Simulation summary

Formula & Symmetry & Case & Method & Remark & Result & lab value \\
\hline
BaMg5Pt2 & Immm & (010) surface, 12.2 Å film & r2SCAN & - & work function 3.14 eV & - \\
ilmenite SnCdO₃ & R-3 & In at the Cd position (InCd), substitution level 1/8 & r2SCAN & - & lattice constant a 5.494 Å; lattice constant c 14.97 Å; mean distance from the doped site to its 6 nearest neighbours 2.243 Å; change in volume per atom 0.338 % & - \\
CaSrNI (11-20) surface & R-3m & 5.8 Å slab & r2SCAN & - & electron affinity 2.18 eV & - \\
ordered Ta₀.₅Nb₀.₅Mo (010) surface & Cmm2 & 4.6 Å slab & BEEF-vdW & - & density of states within about 0.2 eV of the Fermi level 1.231 states/eV per atom & - \\
SrGa6 & P4/mmm & neutral Sr interstitial, 28-atom cell, Sr-rich & r2SCAN & doubtful & formation energy 3.34 eV & - \\
Ni₃PtCr (010) surface & C2/m & 7.2 Å slab & HSE06 & - & density of states within about 0.2 eV of the Fermi level 0.741 states/eV per atom & - \\
UPt5 & F-43m & - & HISS & - & computed band gap 0.00 eV & band gap = 0 eV (AuBe5 type, C15b, a metal, no gap) \\
ScCoC2 & P4/nmm & - & MACE-MPA-0 (machine-learned potential) & - & volume 10.2 Å³/atom & - \\
BiSr₂RbO₅ (100) surface & Immm & 6.3 Å slab & HSE06 & - & surface energy 0.69 J/m2 & - \\
TiZr₄Hf₂N₇ & Cm & - & PBEsol & - & density of states within about 0.4 eV of the Fermi level 0.335 states/eV per atom & - \\
Ru₂Ni₂VSi₃ & P-4m2 & - & PBEsol & - & density of states within about 0.4 eV of the Fermi level 0.624 states/eV per atom & - \\
Ta₄C₂SiGe & P-6m2 & - & MGGAC & - & density of states within about 0.4 eV of the Fermi level 0.319 states/eV per atom & - \\
HfFe2Al & Immm & - & OFR2 & - & computed band gap 0.00 eV & - \\
ordered Ba₀.₅Sr₀.₂₅Ca₀.₂₅ (110) surface & P4mm & 13.5 Å slab & WC & - & density of states within about 0.2 eV of the Fermi level 1.002 states/eV per atom & - \\
Hf3Ti2S2Se8 & C2/m & - & r²SCAN+D3(BJ) & - & mean spacing of the layers 6.102 Å & - \\
GeBiTe3 & P-31m & sheet, 1 layer & r²SCAN+D3(BJ) & - & formation energy -0.11 eV/atom & - \\
Sn₅MgTe₆ & C2/m & - & PBEsol & - & shear modulus (Hill average) 26.91 GPa; Young's modulus (Hill average) 67.80 GPa; Poisson's ratio (Hill average) 0.260; longitudinal speed of sound in a polycrystal 3.624 km/s; transverse speed of sound in a polycrystal 2.065 km/s; elastic Debye temperature 219.1 K & - \\
ordered Ga₀.₅Al₀.₅P (0001) surface & R-3m & 12.9 Å slab & HSE03 & - & work function 4.46 eV & - \\
CdSb₂O₆ & P-31m & neutral vacant O site (VO), relative to the pure elements, supercell of 27 atoms & MACE-MPA-0 (machine-learned potential) & - & formation energy 4.03 eV & - \\
Pd₇Fe₂ (001) surface & Fmmm & 11.6 Å slab & PBEsol & - & computed band gap 0.00 eV & - \\
Ba2Pt3AgSn4 & P-4m2 & - & PBEsol & - & density of states within about 0.4 eV of the Fermi level 0.506 states/eV per atom & - \\
Ni₇PdFe₄ & P-1 & neutral vacant Ni site (VNi) (site 1 of 4), relative to the pure elements, supercell of 24 atoms & r2SCAN & - & formation energy 1.53 eV & - \\
RbSb₂ (110) surface & C2/m & 8.0 Å slab & PBEsol & - & mean distance to the nearest neighbour 3.083 Å; distance between the film's outermost nuclei 7.720 Å; shortest distance between two atoms 2.716 Å & - \\
ordered Ta₀.₂Nb₀.₈Mo (110) surface & P4/mmm & 9.0 Å slab & HSE06 & - & work function 4.56 eV & - \\
MnSbTe & - & sheet & r2SCAN & - & density of states within about 0.4 eV of the Fermi level 0.441 states/eV per atom; spin polarisation near the Fermi level 13.32 %; largest spin moment on one atom 3.521 μB & - \\
Zn₂BeSe₂Te (11-20) surface & P3m1 & 6.0 Å slab & HSE06 & - & electron affinity 3.49 eV & - \\
BiKTe₂ (11-20) surface & R-3m & 9.0 Å slab & HSE12 & - & electron affinity 2.86 eV & - \\
RuCrTa₆ (100) surface & I4/mmm & 6.7 Å slab & vdW-DF-cx & doubtful: it includes the strain energy of another functional's geometry & surface energy 3.27 J/m2 & - \\
PdNa₂H₆ & Fm-3m & - & PBEsol & - & lowest optical phonon at the zone centre (negative if imaginary) 141.3 cm⁻¹ & - \\
AgPd₃Ti₂ & P4mm & Zn at the Ag position (ZnAg), substitution level 1/4 & LDA & - & density of states within about 0.4 eV of the Fermi level 0.591 states/eV per atom & - \\
GaRh₆Mn & Pmmm & In at the Ga position (InGa), substitution level 1/4 & PBEsol & - & substitution energy 0.80 eV & - \\
ScSe₂ & C2/m & - & HISS & - & computed band gap 1.31 eV & - \\